Crystal & System & Method & Al-I bond distance (bond that forms during the reaction) [Å] & Al-I MBO (bond formed on reaction) \\
\hline
gas-phase NbI5 + Al(C2H5)3 ligand-exchange product complex before dissociation into Nb(C2H5)I4 and Al(C2H5)2I & singlet spin state & ωB97X-D3(BJ) & 2.62 & 0.64 \\